Computed values

We ran r²SCAN on Sc3Cu4Si4 (space group Immm) and found that its resistivity temperature coefficient α at 300 K is 0.39 % per K, its electrical resistivity at 77 K is 1.9 μΩ-cm, its 8 nm wire resistivity at 300 K along the best of three axes is 32 μΩ-cm, its current-weighted electron mean free path at 300 K is 18 nm, its transport relaxation time τ_tr (Drude model, 300 K) is 29 fs and its κ_el at 300 K from the Wiedemann–Franz relation is 44 W m⁻¹ K⁻¹.

When Ti2BN (space group Cmcm) is calculated with r²SCAN, the resistivity temperature coefficient α at 300 K is 0.45 % per K, the electrical resistivity at 77 K is 1.9 μΩ-cm, the 8 nm wire resistivity at 300 K along the best of three axes is 37 μΩ-cm, the current-weighted electron mean free path at 300 K is 6.5 nm, the transport relaxation time τ_tr (Drude model, 300 K) is 12 fs and the κ_el at 300 K from the Wiedemann–Franz relation is 26 W m⁻¹ K⁻¹.

When HoCd3 (space group Cmcm) is calculated with r²SCAN, the resistivity temperature coefficient α at 300 K is 0.34 % per K, the electrical resistivity at 77 K is 4.0 μΩ-cm, the 8 nm wire resistivity at 300 K along the best of three axes is 26 μΩ-cm, the current-weighted electron mean free path at 300 K is 9.3 nm, the transport relaxation time τ_tr (Drude model, 300 K) is 12 fs and the κ_el at 300 K from the Wiedemann–Franz relation is 40 W m⁻¹ K⁻¹.

We ran r²SCAN on Ba2IrO3 (space group Immm) and found that its resistivity temperature coefficient α at 300 K is 0.41 % per K, its electrical resistivity at 77 K is 1.7 μΩ-cm, its 8 nm wire resistivity at 300 K along the best of three axes is 6.0 μΩ-cm, its current-weighted electron mean free path at 300 K is 21 nm, its transport relaxation time τ_tr (Drude model, 300 K) is 44 fs and its κ_el at 300 K from the Wiedemann–Franz relation is 61 W m⁻¹ K⁻¹.

When fluorite-type PtSn2 (space group Fm-3m) is calculated with PBEsol + SOC, the resistivity temperature coefficient α at 300 K is 0.34 % per K, the electrical resistivity at 77 K is 3.0 μΩ-cm, the 8 nm wire resistivity at 300 K along the best of three axes is 26 μΩ-cm, the current-weighted electron mean free path at 300 K is 11 nm, the transport relaxation time τ_tr (Drude model, 300 K) is 12 fs and the κ_el at 300 K from the Wiedemann–Franz relation is 50 W m⁻¹ K⁻¹.

When ScGa2 (space group Imma) is calculated with r²SCAN, the resistivity temperature coefficient α at 300 K is 0.37 % per K, the electrical resistivity at 77 K is 3.9 μΩ-cm, the 8 nm wire resistivity at 300 K along the best of three axes is 29 μΩ-cm, the current-weighted electron mean free path at 300 K is 5.6 nm, the transport relaxation time τ_tr (Drude model, 300 K) is 9.8 fs and the κ_el at 300 K from the Wiedemann–Franz relation is 28 W m⁻¹ K⁻¹.

When Nb4N5 (space group I4/m) is calculated with r²SCAN, the resistivity temperature coefficient α at 300 K is 0.36 % per K, the electrical resistivity at 77 K is 23 μΩ-cm, the 8 nm wire resistivity at 300 K along the best of three axes is 86 μΩ-cm, the current-weighted electron mean free path at 300 K is 2.5 nm, the transport relaxation time τ_tr (Drude model, 300 K) is 1.8 fs and the κ_el at 300 K from the Wiedemann–Franz relation is 6.7 W m⁻¹ K⁻¹.

We ran r²SCAN on Y2Rh2CuSi3 (space group Amm2) and found that its resistivity temperature coefficient α at 300 K is 0.38 % per K, its electrical resistivity at 77 K is 3.2 μΩ-cm, its 8 nm wire resistivity at 300 K along the best of three axes is 37 μΩ-cm, its current-weighted electron mean free path at 300 K is 7.9 nm, its transport relaxation time τ_tr (Drude model, 300 K) is 13 fs and its κ_el at 300 K from the Wiedemann–Franz relation is 30 W m⁻¹ K⁻¹.

When Ni3Ge2 (space group Pmma) is calculated with r²SCAN, the resistivity temperature coefficient α at 300 K is 0.36 % per K, the electrical resistivity at 77 K is 4.4 μΩ-cm, the 8 nm wire resistivity at 300 K along the best of three axes is 25 μΩ-cm, the current-weighted electron mean free path at 300 K is 5.7 nm, the transport relaxation time τ_tr (Drude model, 300 K) is 11 fs and the κ_el at 300 K from the Wiedemann–Franz relation is 30 W m⁻¹ K⁻¹.

When Sc5Ge4 (space group Pnma) is calculated with GGA-PBEsol, the resistivity temperature coefficient α at 300 K is 0.36 % per K, the electrical resistivity at 77 K is 26 μΩ-cm, the 8 nm wire resistivity at 300 K along the best of three axes is 120 μΩ-cm, the current-weighted electron mean free path at 300 K is 2.5 nm, the transport relaxation time τ_tr (Drude model, 300 K) is 10 fs and the κ_el at 300 K from the Wiedemann–Franz relation is 4.6 W m⁻¹ K⁻¹.

When CaNi2As2 (space group I4/mmm) is calculated with r²SCAN, the resistivity temperature coefficient α at 300 K is 0.35 % per K, the electrical resistivity at 77 K is 5.0 μΩ-cm, the 8 nm wire resistivity at 300 K along the best of three axes is 26 μΩ-cm, the current-weighted electron mean free path at 300 K is 5.3 nm, the transport relaxation time τ_tr (Drude model, 300 K) is 8.2 fs and the κ_el at 300 K from the Wiedemann–Franz relation is 29 W m⁻¹ K⁻¹.

When Ti3B4 (space group Immm) is calculated with r²SCAN, the resistivity temperature coefficient α at 300 K is 0.50 % per K, the electrical resistivity at 77 K is 0.44 μΩ-cm, the 8 nm wire resistivity at 300 K along the best of three axes is 16 μΩ-cm, the current-weighted electron mean free path at 300 K is 12 nm, the transport relaxation time τ_tr (Drude model, 300 K) is 23 fs and the κ_el at 300 K from the Wiedemann–Franz relation is 56 W m⁻¹ K⁻¹.

When SrPtGe (space group P2_13) is calculated with r²SCAN, the resistivity temperature coefficient α at 300 K is 0.35 % per K, the electrical resistivity at 77 K is 5.6 μΩ-cm, the 8 nm wire resistivity at 300 K along the best of three axes is 65 μΩ-cm, the current-weighted electron mean free path at 300 K is 15 nm, the transport relaxation time τ_tr (Drude model, 300 K) is 23 fs and the κ_el at 300 K from the Wiedemann–Franz relation is 25 W m⁻¹ K⁻¹.

We ran PBEsol + SOC on Mg2IrAg2 (space group I4/mmm) and found that its resistivity temperature coefficient α at 300 K is 0.35 % per K, its electrical resistivity at 77 K is 1.6 μΩ-cm, its 8 nm wire resistivity at 300 K along the best of three axes is 23 μΩ-cm, its current-weighted electron mean free path at 300 K is 18 nm, its transport relaxation time τ_tr (Drude model, 300 K) is 19 fs and its κ_el at 300 K from the Wiedemann–Franz relation is 93 W m⁻¹ K⁻¹.

When Pd5InS (space group P4/mmm) is calculated with r²SCAN, the resistivity temperature coefficient α at 300 K is 0.36 % per K, the electrical resistivity at 77 K is 6.5 μΩ-cm, the 8 nm wire resistivity at 300 K along the best of three axes is 50 μΩ-cm, the current-weighted electron mean free path at 300 K is 6.0 nm, the transport relaxation time τ_tr (Drude model, 300 K) is 12 fs and the κ_el at 300 K from the Wiedemann–Franz relation is 18 W m⁻¹ K⁻¹.

We ran r²SCAN on Pd3B (space group Pnma) and found that its resistivity temperature coefficient α at 300 K is 0.38 % per K, its electrical resistivity at 77 K is 2.3 μΩ-cm, its 8 nm wire resistivity at 300 K along the best of three axes is 24 μΩ-cm, its current-weighted electron mean free path at 300 K is 9.6 nm, its transport relaxation time τ_tr (Drude model, 300 K) is 16 fs and its κ_el at 300 K from the Wiedemann–Franz relation is 50 W m⁻¹ K⁻¹.

When CoSbTe (space group Pmn2_1) is calculated with r²SCAN, the resistivity temperature coefficient α at 300 K is 0.38 % per K, the electrical resistivity at 77 K is 3.5 μΩ-cm, the 8 nm wire resistivity at 300 K along the best of three axes is 62 μΩ-cm, the current-weighted electron mean free path at 300 K is 24 nm, the transport relaxation time τ_tr (Drude model, 300 K) is 52 fs and the κ_el at 300 K from the Wiedemann–Franz relation is 27 W m⁻¹ K⁻¹.

We ran r²SCAN on ZrIn3 (space group I4/mmm) and found that its resistivity temperature coefficient α at 300 K is 0.35 % per K, its electrical resistivity at 77 K is 2.6 μΩ-cm, its 8 nm wire resistivity at 300 K along the best of three axes is 35 μΩ-cm, its current-weighted electron mean free path at 300 K is 14 nm, its transport relaxation time τ_tr (Drude model, 300 K) is 17 fs and its κ_el at 300 K from the Wiedemann–Franz relation is 52 W m⁻¹ K⁻¹.

When Li2CdSn (space group Fm-3m) is calculated with PBEsol + SOC, the resistivity temperature coefficient α at 300 K is 0.35 % per K, the electrical resistivity at 77 K is 4.3 μΩ-cm, the 8 nm wire resistivity at 300 K along the best of three axes is 30 μΩ-cm, the current-weighted electron mean free path at 300 K is 6.7 nm, the transport relaxation time τ_tr (Drude model, 300 K) is 5.9 fs and the κ_el at 300 K from the Wiedemann–Franz relation is 37 W m⁻¹ K⁻¹.

When CrSi2-type TaGe2 is calculated with PBEsol + SOC, the resistivity temperature coefficient α at 300 K is 0.36 % per K, the electrical resistivity at 77 K is 6.3 μΩ-cm, the 8 nm wire resistivity at 300 K along the best of three axes is 53 μΩ-cm, the current-weighted electron mean free path at 300 K is 5.8 nm, the transport relaxation time τ_tr (Drude model, 300 K) is 8.8 fs and the κ_el at 300 K from the Wiedemann–Franz relation is 18 W m⁻¹ K⁻¹.

When MoSi2-type Zr2Pd (space group I4/mmm) is calculated with r²SCAN, the resistivity temperature coefficient α at 300 K is 0.35 % per K, the electrical resistivity at 77 K is 3.9 μΩ-cm, the 8 nm wire resistivity at 300 K along the best of three axes is 36 μΩ-cm, the current-weighted electron mean free path at 300 K is 7.5 nm, the transport relaxation time τ_tr (Drude model, 300 K) is 11 fs and the κ_el at 300 K from the Wiedemann–Franz relation is 35 W m⁻¹ K⁻¹.

When beta-PdCu is calculated with r²SCAN, the resistivity temperature coefficient α at 300 K is 0.36 % per K, the electrical resistivity at 77 K is 0.62 μΩ-cm, the 8 nm wire resistivity at 300 K along the best of three axes is 22 μΩ-cm, the current-weighted electron mean free path at 300 K is 35 nm, the transport relaxation time τ_tr (Drude model, 300 K) is 37 fs and the κ_el at 300 K from the Wiedemann–Franz relation is 200 W m⁻¹ K⁻¹.

When La2RhSi3 (space group P6/mmm) is calculated with r²SCAN, the resistivity temperature coefficient α at 300 K is 0.37 % per K, the electrical resistivity at 77 K is 6.4 μΩ-cm, the 8 nm wire resistivity at 300 K along the best of three axes is 67 μΩ-cm, the current-weighted electron mean free path at 300 K is 10 nm, the transport relaxation time τ_tr (Drude model, 300 K) is 16 fs and the κ_el at 300 K from the Wiedemann–Franz relation is 17 W m⁻¹ K⁻¹.

We ran PBEsol + SOC on YScPt2Ga2 (space group P-3m1) and found that its resistivity temperature coefficient α at 300 K is 0.34 % per K, its electrical resistivity at 77 K is 7.8 μΩ-cm, its 8 nm wire resistivity at 300 K along the best of three axes is 41 μΩ-cm, its current-weighted electron mean free path at 300 K is 4.2 nm, its transport relaxation time τ_tr (Drude model, 300 K) is 6.0 fs and its κ_el at 300 K from the Wiedemann–Franz relation is 20 W m⁻¹ K⁻¹.

We ran r²SCAN on C15 TaV2 (space group Fd-3m) and found that its resistivity temperature coefficient α at 300 K is 0.38 % per K, its electrical resistivity at 77 K is 13 μΩ-cm, its 8 nm wire resistivity at 300 K along the best of three axes is 120 μΩ-cm, its current-weighted electron mean free path at 300 K is 1.5 nm, its transport relaxation time τ_tr (Drude model, 300 K) is 4.6 fs and its κ_el at 300 K from the Wiedemann–Franz relation is 7.0 W m⁻¹ K⁻¹.

We ran r²SCAN on Nb7Ru6B8 (space group P6/m) and found that its resistivity temperature coefficient α at 300 K is 0.43 % per K, its electrical resistivity at 77 K is 7.3 μΩ-cm, its 8 nm wire resistivity at 300 K along the best of three axes is 44 μΩ-cm, its current-weighted electron mean free path at 300 K is 3.6 nm, its transport relaxation time τ_tr (Drude model, 300 K) is 9.8 fs and its κ_el at 300 K from the Wiedemann–Franz relation is 9.6 W m⁻¹ K⁻¹.

When SrPdCuGe2 (space group I-4m2) is calculated with r²SCAN, the resistivity temperature coefficient α at 300 K is 0.35 % per K, the electrical resistivity at 77 K is 4.6 μΩ-cm, the 8 nm wire resistivity at 300 K along the best of three axes is 28 μΩ-cm, the current-weighted electron mean free path at 300 K is 5.8 nm, the transport relaxation time τ_tr (Drude model, 300 K) is 7.0 fs and the κ_el at 300 K from the Wiedemann–Franz relation is 32 W m⁻¹ K⁻¹.

When CaBe13 (space group Fm-3c) is calculated with r²SCAN, the resistivity temperature coefficient α at 300 K is 0.58 % per K, the electrical resistivity at 77 K is 0.33 μΩ-cm, the 8 nm wire resistivity at 300 K along the best of three axes is 55 μΩ-cm, the current-weighted electron mean free path at 300 K is 22 nm, the transport relaxation time τ_tr (Drude model, 300 K) is 33 fs and the κ_el at 300 K from the Wiedemann–Franz relation is 46 W m⁻¹ K⁻¹.

We ran r²SCAN on BaSrPdAg (space group Amm2) and found that its resistivity temperature coefficient α at 300 K is 0.34 % per K, its electrical resistivity at 77 K is 4.2 μΩ-cm, its 8 nm wire resistivity at 300 K along the best of three axes is 29 μΩ-cm, its current-weighted electron mean free path at 300 K is 13 nm, its transport relaxation time τ_tr (Drude model, 300 K) is 21 fs and its κ_el at 300 K from the Wiedemann–Franz relation is 39 W m⁻¹ K⁻¹.

We ran r²SCAN on SmPd2Ge2 (space group I4/mmm) and found that its resistivity temperature coefficient α at 300 K is 0.35 % per K, its electrical resistivity at 77 K is 4.0 μΩ-cm, its 8 nm wire resistivity at 300 K along the best of three axes is 19 μΩ-cm, its current-weighted electron mean free path at 300 K is 6.5 nm, its transport relaxation time τ_tr (Drude model, 300 K) is 8.0 fs and its κ_el at 300 K from the Wiedemann–Franz relation is 36 W m⁻¹ K⁻¹.

When LaMgAg (space group P-62m) is calculated with r²SCAN, the resistivity temperature coefficient α at 300 K is 0.34 % per K, the electrical resistivity at 77 K is 18 μΩ-cm, the 8 nm wire resistivity at 300 K along the best of three axes is 63 μΩ-cm, the current-weighted electron mean free path at 300 K is 2.3 nm, the transport relaxation time τ_tr (Drude model, 300 K) is 5.9 fs and the κ_el at 300 K from the Wiedemann–Franz relation is 8.8 W m⁻¹ K⁻¹.

We ran PBEsol + SOC on Nb5Sb4 (space group I4/m) and found that its resistivity temperature coefficient α at 300 K is 0.37 % per K, its electrical resistivity at 77 K is 7.0 μΩ-cm, its 8 nm wire resistivity at 300 K along the best of three axes is 57 μΩ-cm, its current-weighted electron mean free path at 300 K is 5.7 nm, its transport relaxation time τ_tr (Drude model, 300 K) is 14 fs and its κ_el at 300 K from the Wiedemann–Franz relation is 15 W m⁻¹ K⁻¹.